Relaxed structures from a DFT study of Si on P's site at the P core of the 30° Shockley partial in AlP (F-43m)

They can include metastable forms and reference structures, such as a clean host or a free molecule. Learned potentials proposed many of the starting structures, and made any amorphous part.

The defect in the dipole's cell (Al288P287Si, net moment 1 μB), relaxed in r2SCAN:
576
Lattice="20.7067 -18.9869 0.9243 19.6401 18.9869 -0.847 0 0 15.4947" pbc="T T T"
P 12.067 9.082 -0.363
Al 27.742 9.875 -0.305
P 16.604 5.925 -0.199
P 23.321 5.913 -0.168
Al 18.843 6.705 -0.167
Al 25.547 6.705 -0.219
P 18.818 9.075 -0.183
P 25.52 9.069 -0.227
Al 14.319 9.865 -0.25
Al 21.055 9.861 -0.177
P 14.344 12.245 -0.229
Al 16.596 13.028 -0.155
Al 23.29 13.023 -0.172
P 21.161 2.753 -0.086
Al 23.385 3.546 -0.107
Al 16.668 3.556 -0.133
P 21.057 12.232 -0.145
P 16.657 15.403 -0.072
P 23.316 15.392 -0.101
Al 14.697 0.4 0.029
Al 21.28 0.385 0.034
Al 18.91 16.206 -0.048
P 12.548 -0.431 0.111
Al 25.943 -2.766 0.227
Al 12.532 -2.803 0.273
P 28.294 -6.709 0.373
Al 10.365 -6.077 0.438
P 10.39 -3.77 0.447
P 30.56 -3.48 0.37
Al 30.539 -5.88 0.462
P 8.103 -6.764 0.573
Al 5.899 -2.779 0.698
Al 32.83 -2.726 0.787
P 5.923 -0.401 0.815
Al 3.774 0.421 0.908
P 39.789 -0.404 1.014
Al 37.572 0.397 1.072
P 32.991 -0.365 1.154
P 4.083 2.781 1.158
Al 6.365 3.546 1.232
P 6.418 5.925 1.324
Al 33.313 3.622 1.413
P 33.354 5.979 1.452
Al 8.682 6.68 1.5
Si 9.245 -0.573 1.631
P 11.055 2.74 1.608
P 31.086 2.919 1.572
P 13.226 5.933 1.648
Al 28.884 6.762 1.602
P 28.872 9.116 1.615
Al 10.941 9.893 1.553
Al 13.275 3.561 1.72
P 26.675 5.926 1.71
Al 15.469 6.713 1.725
P 15.453 9.086 1.699
Al 24.399 9.851 1.719
P 24.389 12.213 1.748
P 17.8 2.76 1.827
P 24.512 2.756 1.833
Al 20.032 3.545 1.84
Al 26.728 3.557 1.773
P 19.967 5.913 1.778
Al 22.199 6.699 1.77
P 22.168 9.066 1.757
Al 17.697 9.868 1.752
P 17.71 12.241 1.784
Al 19.952 13.031 1.801
P 29.005 -0.422 1.868
P 20.002 15.403 1.881
Al 22.243 16.208 1.859
P 15.729 -0.396 2.027
P 22.425 -0.408 1.974
Al 11.374 0.389 1.986
Al 17.945 0.394 1.984
Al 24.644 0.388 1.95
P 18.085 -16.216 2.119
Al 20.324 -15.417 2.085
P 20.327 -3.56 2.104
Al 15.844 -2.764 2.132
Al 22.56 -2.775 2.111
P 20.391 -13.044 2.164
Al 22.634 -12.257 2.174
Al 15.941 -12.232 2.222
P 15.943 -9.866 2.246
P 22.655 -9.882 2.201
Al 18.175 -9.082 2.203
Al 24.9 -9.099 2.245
P 18.152 -6.714 2.187
P 24.891 -6.724 2.218
Al 20.385 -5.929 2.172
P 13.629 -3.566 2.227
P 27.094 -3.562 2.197
Al 29.331 -2.742 2.236
Al 31.061 0.645 2.167
Al 13.67 -5.934 2.266
Al 27.135 -5.935 2.287
Al 9.215 -2.888 2.312
P 29.409 -9.913 2.382
Al 11.471 -9.105 2.375
P 11.455 -6.751 2.405
P 31.668 -6.7 2.427
Al 6.974 -5.989 2.522
Al 33.928 -5.941 2.623
P 6.988 -3.646 2.58
Al 7.255 0.406 2.647
P 33.981 -3.565 2.705
Al 36.252 -2.783 2.797
P 2.739 -0.403 2.862
Al 0.532 0.402 2.913
P 36.458 -0.414 2.991
Al 34.244 0.369 3.08
P 7.518 2.747 3.168
P 34.391 2.757 3.31
Al 32.242 6.751 3.409
Al 9.813 3.453 3.467
Al 30.031 3.683 3.548
P 9.819 5.857 3.465
P 29.996 6.028 3.532
P 12.066 9.081 3.512
Al 12.062 6.689 3.562
P 25.528 9.078 3.646
Al 14.317 9.867 3.625
Al 27.754 9.882 3.568
P 14.338 12.246 3.647
P 14.412 2.756 3.696
P 27.857 2.757 3.696
Al 16.656 3.544 3.746
P 16.598 5.916 3.676
P 23.329 5.916 3.705
Al 18.838 6.702 3.708
Al 25.555 6.713 3.651
P 18.818 9.075 3.691
Al 21.056 9.864 3.697
P 21.066 12.237 3.728
Al 16.59 13.028 3.722
Al 23.302 13.032 3.698
Al 27.963 0.373 3.841
P 21.168 2.755 3.786
Al 23.39 3.548 3.764
P 16.643 15.402 3.81
P 23.354 15.408 3.772
Al 18.894 16.203 3.829
P 19.096 -0.403 3.916
P 25.746 -0.409 3.915
Al 14.553 0.393 3.941
Al 21.31 0.388 3.903
P 21.427 -16.21 4.015
Al 23.68 -15.416 4.026
Al 19.203 -2.771 4.034
Al 16.975 -15.42 4.07
P 17.041 -13.044 4.143
P 23.751 -13.041 4.113
Al 19.276 -12.251 4.108
P 19.29 -9.877 4.137
Al 21.529 -9.091 4.135
P 21.513 -6.719 4.116
Al 17.032 -5.929 4.126
Al 23.753 -5.937 4.141
P 16.98 -3.562 4.063
P 23.699 -3.566 4.068
Al 25.937 -2.771 4.103
P 12.318 -0.404 4.057
Al 26.004 -12.258 4.177
P 26.034 -9.878 4.194
Al 14.828 -9.086 4.195
P 14.807 -6.722 4.186
P 28.298 -6.702 4.245
P 30.572 -3.464 4.233
Al 12.485 -2.768 4.151
P 12.605 -9.885 4.281
Al 28.286 -9.093 4.295
Al 10.312 -5.922 4.333
Al 30.543 -5.868 4.331
P 10.263 -3.536 4.346
P 8.098 -6.745 4.446
Al 5.959 -2.788 4.544
Al 32.865 -2.756 4.646
P 6.191 -0.409 4.65
Al 3.949 0.395 4.771
Al 31.126 0.645 4.769
P 39.745 -0.407 4.902
P 33.192 -0.429 5.05
Al 37.537 0.399 4.963
P 4.11 2.769 5.027
Al 6.374 3.558 5.087
P 6.423 5.933 5.197
Al 33.341 3.628 5.271
P 33.364 5.984 5.327
Al 8.685 6.684 5.365
Al 10.941 9.896 5.425
P 10.98 2.681 5.502
P 31.135 2.899 5.461
P 13.202 5.897 5.524
Al 28.882 6.765 5.484
P 28.872 9.118 5.494
Al 13.24 3.515 5.6
Al 26.726 3.557 5.619
P 26.674 5.927 5.582
Al 15.452 6.693 5.597
Al 22.202 6.702 5.64
P 15.444 9.07 5.571
P 22.172 9.07 5.629
Al 17.691 9.858 5.624
Al 24.404 9.856 5.591
P 24.394 12.222 5.625
P 17.806 2.76 5.697
P 24.511 2.756 5.705
Al 20.037 3.547 5.711
P 19.97 5.916 5.65
P 17.71 12.232 5.654
Al 19.951 13.027 5.671
P 20.004 15.401 5.747
Al 22.243 16.21 5.72
P 15.758 -0.406 5.846
P 29.193 -0.356 5.779
Al 17.965 0.394 5.83
Al 24.634 0.388 5.836
P 22.419 -0.409 5.862
P 18.077 -16.214 5.993
Al 20.317 -15.414 5.959
P 20.388 -13.041 6.037
Al 22.631 -12.248 6.048
Al 20.386 -5.929 6.048
P 20.328 -3.56 5.985
Al 15.853 -2.773 5.99
Al 22.56 -2.775 5.987
Al 15.95 -12.228 6.094
P 15.946 -9.863 6.125
P 22.657 -9.874 6.075
Al 18.178 -9.081 6.079
Al 24.903 -9.09 6.121
P 18.153 -6.712 6.066
P 24.901 -6.713 6.091
Al 13.681 -5.947 6.124
P 13.64 -3.581 6.06
P 27.121 -3.541 6.066
Al 29.363 -2.704 6.102
Al 11.244 0.368 6.053
Al 11.473 -9.115 6.219
P 11.463 -6.762 6.215
Al 27.147 -5.919 6.158
P 29.41 -9.91 6.254
P 31.666 -6.696 6.3
Al 6.981 -5.986 6.401
Al 9.203 -2.9 6.395
Al 33.926 -5.944 6.506
P 6.976 -3.628 6.481
P 33.975 -3.567 6.598
Al 36.244 -2.779 6.681
P 2.758 -0.398 6.675
Al 0.548 0.404 6.75
Al 7.11 0.411 6.706
P 36.433 -0.407 6.904
Al 34.23 0.426 6.994
P 7.499 2.752 7.043
P 9.205 -0.587 7.076
P 34.402 2.791 7.192
P 9.809 5.867 7.339
Al 32.24 6.761 7.278
Al 9.799 3.472 7.364
Al 30.011 3.637 7.392
P 30.007 5.994 7.402
Al 12.058 6.688 7.436
P 12.065 9.079 7.383
Al 27.744 9.875 7.442
P 16.6 5.921 7.548
Al 25.549 6.706 7.523
P 25.521 9.072 7.519
Al 14.318 9.859 7.499
P 14.345 12.238 7.52
P 14.429 2.755 7.564
P 27.832 2.783 7.567
Al 23.387 3.548 7.635
Al 16.665 3.553 7.613
P 23.323 5.915 7.579
Al 18.84 6.704 7.58
P 18.816 9.074 7.564
Al 21.054 9.861 7.569
P 21.056 12.231 7.602
Al 16.596 13.023 7.594
Al 23.289 13.021 7.573
P 23.309 15.39 7.646
Al 28.007 0.425 7.667
P 21.163 2.755 7.66
P 16.659 15.398 7.678
Al 18.911 16.204 7.701
P 19.064 -0.401 7.797
P 25.794 -0.4 7.774
Al 14.694 0.399 7.784
Al 21.287 0.387 7.78
P 21.434 -16.209 7.882
Al 23.686 -15.415 7.889
P 16.967 -3.557 7.941
P 23.711 -3.559 7.94
Al 19.193 -2.769 7.909
P 12.532 -0.447 7.871
Al 16.992 -15.41 7.951
P 17.047 -13.038 8.018
P 23.752 -13.041 7.981
Al 19.281 -12.247 7.983
P 19.296 -9.875 8.011
Al 21.534 -9.088 8.01
P 21.52 -6.716 7.99
Al 17.025 -5.926 8.002
Al 23.76 -5.931 8.014
Al 12.558 -2.822 8.017
Al 25.951 -2.766 7.968
Al 26.005 -12.262 8.051
P 26.033 -9.881 8.07
Al 14.821 -9.082 8.069
P 14.795 -6.716 8.064
P 28.295 -6.705 8.119
P 30.558 -3.474 8.113
P 12.588 -9.865 8.156
Al 28.285 -9.097 8.169
Al 10.364 -6.078 8.193
Al 30.539 -5.877 8.207
P 10.398 -3.755 8.198
P 8.103 -6.76 8.318
Al 5.888 -2.794 8.429
Al 32.832 -2.755 8.526
P 5.931 -0.411 8.564
Al 3.774 0.425 8.668
P 39.8 -0.407 8.769
Al 37.59 0.398 8.825
P 33.04 -0.384 8.895
P 4.085 2.783 8.908
Al 6.367 3.545 8.976
P 6.418 5.922 9.076
Al 33.345 3.631 9.153
P 33.359 5.984 9.197
Al 8.681 6.68 9.247
P 31.107 2.935 9.343
Al 28.882 6.767 9.344
Al 10.941 9.889 9.3
P 9.252 -0.596 9.355
P 11.028 2.712 9.354
P 13.214 5.915 9.395
P 15.448 9.076 9.448
P 28.872 9.121 9.364
Al 13.267 3.54 9.468
Al 26.719 3.565 9.508
P 19.967 5.916 9.524
P 26.673 5.932 9.456
Al 15.462 6.701 9.473
Al 22.199 6.704 9.514
P 22.172 9.073 9.503
Al 17.694 9.861 9.5
Al 24.404 9.861 9.464
P 17.71 12.235 9.532
P 24.399 12.228 9.494
Al 19.952 13.027 9.55
P 17.798 2.76 9.572
P 24.509 2.758 9.578
Al 20.031 3.547 9.584
P 20.002 15.4 9.631
Al 22.241 16.205 9.611
P 22.431 -0.407 9.72
P 29.047 -0.409 9.672
Al 11.36 0.379 9.726
Al 17.945 0.394 9.729
Al 24.647 0.391 9.69
Al 31.108 0.649 9.727
Al 20.33 -15.414 9.834
P 15.727 -0.399 9.773
P 18.093 -16.214 9.868
P 20.392 -13.041 9.912
Al 22.635 -12.253 9.923
P 18.155 -6.714 9.935
Al 20.388 -5.929 9.919
P 20.331 -3.56 9.853
P 27.102 -3.554 9.945
Al 15.852 -2.768 9.879
Al 22.564 -2.774 9.857
Al 15.949 -12.229 9.967
P 15.946 -9.865 9.994
P 22.656 -9.879 9.95
Al 18.178 -9.081 9.95
Al 24.901 -9.094 9.996
P 24.895 -6.718 9.967
Al 13.678 -5.942 10.014
Al 27.14 -5.932 10.034
P 13.638 -3.573 9.976
Al 29.347 -2.756 9.994
P 29.407 -9.914 10.13
Al 11.472 -9.107 10.12
Al 9.23 -2.902 10.052
P 11.459 -6.751 10.152
P 31.667 -6.703 10.173
Al 6.987 -5.974 10.267
P 6.999 -3.612 10.319
Al 33.928 -5.949 10.371
Al 7.238 0.389 10.379
P 33.982 -3.571 10.452
Al 36.255 -2.791 10.545
P 2.737 -0.405 10.612
P 36.462 -0.419 10.74
Al 0.532 0.404 10.666
Al 34.27 0.392 10.817
P 7.544 2.714 10.898
P 34.406 2.769 11.057
Al 9.83 3.455 11.234
P 9.818 5.854 11.211
Al 32.246 6.751 11.154
Al 29.998 3.7 11.291
P 29.995 6.036 11.277
Al 12.063 6.686 11.312
P 12.066 9.077 11.259
Al 27.752 9.891 11.314
P 14.409 2.753 11.443
P 27.835 2.774 11.445
P 16.596 5.914 11.423
Al 25.55 6.72 11.396
P 18.818 9.073 11.438
P 25.527 9.085 11.392
Al 14.316 9.864 11.374
Al 21.057 9.864 11.444
P 14.337 12.245 11.397
Al 23.305 13.032 11.449
P 21.164 2.757 11.53
Al 16.655 3.541 11.492
Al 23.384 3.552 11.507
P 23.326 5.92 11.45
Al 18.838 6.701 11.455
P 21.068 12.237 11.476
Al 16.59 13.024 11.47
P 23.358 15.407 11.518
Al 21.305 0.39 11.643
Al 27.931 0.4 11.599
P 16.643 15.399 11.559
Al 18.894 16.201 11.578
P 19.093 -0.404 11.657
P 25.735 -0.411 11.661
Al 14.54 0.39 11.677
P 21.431 -16.21 11.766
Al 16.993 -15.412 11.82
Al 23.683 -15.416 11.778
P 16.981 -3.563 11.813
P 23.7 -3.564 11.816
Al 19.203 -2.771 11.781
P 12.289 -0.409 11.784
P 17.043 -13.039 11.892
P 23.751 -13.042 11.862
Al 26.004 -12.263 11.929
Al 19.279 -12.247 11.857
P 19.291 -9.875 11.886
P 26.033 -9.882 11.943
Al 14.83 -9.087 11.943
Al 21.53 -9.089 11.883
P 14.809 -6.724 11.936
P 21.513 -6.717 11.865
Al 17.033 -5.93 11.873
Al 23.754 -5.935 11.89
Al 12.491 -2.775 11.896
Al 25.938 -2.774 11.852
P 12.606 -9.887 12.026
Al 28.285 -9.097 12.044
P 28.295 -6.705 11.994
P 30.568 -3.48 11.989
Al 10.312 -5.918 12.073
Al 30.543 -5.885 12.082
P 10.262 -3.523 12.083
P 8.097 -6.734 12.193
Al 5.961 -2.786 12.306
Al 32.855 -2.775 12.387
P 6.202 -0.41 12.387
Al 3.951 0.394 12.512
P 39.736 -0.409 12.649
P 33.145 -0.419 12.748
Al 37.531 0.401 12.715
Al 31.084 0.65 12.698
P 4.118 2.765 12.774
Al 6.39 3.529 12.843
P 6.429 5.912 12.937
Al 33.352 3.631 13.018
P 33.359 5.984 13.076
Al 8.687 6.678 13.117
P 31.123 2.919 13.192
Al 28.875 6.774 13.231
P 28.869 9.124 13.237
Al 10.942 9.891 13.174
P 10.992 2.687 13.252
P 13.206 5.9 13.273
P 26.667 5.936 13.327
Al 15.455 6.695 13.347
P 15.446 9.072 13.319
Al 24.404 9.859 13.341
P 17.806 2.761 13.443
P 24.497 2.758 13.45
Al 13.246 3.519 13.354
Al 26.706 3.57 13.374
P 19.97 5.916 13.397
Al 22.202 6.703 13.388
P 22.173 9.071 13.377
Al 17.692 9.859 13.372
P 17.711 12.233 13.402
P 24.396 12.224 13.374
Al 19.953 13.027 13.419
P 29.144 -0.375 13.524
Al 20.036 3.547 13.458
P 20.006 15.4 13.494
Al 22.247 16.209 13.471
P 15.752 -0.404 13.579
P 22.403 -0.41 13.603
Al 17.961 0.394 13.569
Al 24.612 0.391 13.58
P 18.078 -16.214 13.745
Al 20.318 -15.413 13.71
P 20.325 -3.561 13.733
Al 15.846 -2.771 13.736
Al 22.556 -2.776 13.735
P 20.387 -13.041 13.786
Al 15.948 -12.228 13.844
Al 22.63 -12.248 13.797
P 22.656 -9.874 13.823
Al 18.176 -9.081 13.828
P 18.15 -6.713 13.815
P 24.899 -6.715 13.84
Al 20.384 -5.93 13.797
P 13.632 -3.576 13.813
P 27.115 -3.543 13.818
Al 11.221 0.363 13.798
P 15.944 -9.864 13.875
Al 24.902 -9.092 13.869
Al 13.677 -5.942 13.871
Al 27.145 -5.924 13.909
Al 29.362 -2.732 13.865
P 29.409 -9.915 14.001
Al 11.472 -9.115 13.961
P 11.462 -6.764 13.953
P 31.666 -6.702 14.05
Al 9.208 -2.868 14.149
Al 6.983 -5.976 14.157
P 6.983 -3.621 14.236
Al 33.923 -5.937 14.252
P 33.966 -3.556 14.346
Al 36.239 -2.778 14.427
P 2.753 -0.399 14.411
Al 0.545 0.404 14.492
Al 7.143 0.395 14.458
P 36.397 -0.403 14.639
P 9.228 -0.578 14.769
Al 34.184 0.426 14.758
P 7.51 2.744 14.799
P 34.388 2.79 14.942
Al 32.235 6.762 15.032
Al 9.812 3.468 15.124
P 9.813 5.866 15.087
P 30 5.998 15.14
Al 29.993 3.643 15.154
Al 12.061 6.692 15.186
P 14.437 2.761 15.314
P 27.816 2.783 15.306
Al 27.964 0.425 15.426
P 19.057 -0.401 15.541
P 25.759 -0.402 15.508
P 21.434 -16.211 15.629
Al 23.688 -15.418 15.638
Al 16.982 -15.413 15.7
P 23.753 -13.043 15.725
Al 19.277 -12.249 15.732
P 21.516 -6.718 15.738
Al 17.019 -5.924 15.749
P 16.96 -3.555 15.688
P 23.705 -3.562 15.687
Al 19.187 -2.768 15.656
P 17.042 -13.04 15.767
Al 26.009 -12.27 15.793
P 19.293 -9.877 15.759
P 26.034 -9.887 15.813
Al 14.817 -9.079 15.818
Al 21.531 -9.09 15.758
P 14.79 -6.713 15.812
Al 23.756 -5.934 15.762
P 12.584 -9.863 15.902
Al 28.285 -9.1 15.916
